| Crystal | Symmetry | Theory | Formation energy from the elements [eV atom⁻¹] |
|---|---|---|---|
| NbPt₃Si | P4/nmm | r2SCAN meta-GGA | -0.76 |
| ScInN | P4/nmm | r2SCAN meta-GGA | -1.44 |